DFT results

According to PBEsol, tetragonal LaRu2Ga2H in P4/mmm has a coherence length ξ of the defect-free superconductor of 21 nm, a λ⟨ω²⟩ of 344 meV², a superconducting gap variation over the Fermi surface of 177 %, a defect-free London length λL of 72 nm, an Allen–Dynes logarithmic average frequency of 9.3 meV and a clean-limit depairing current density of 94 MA/cm².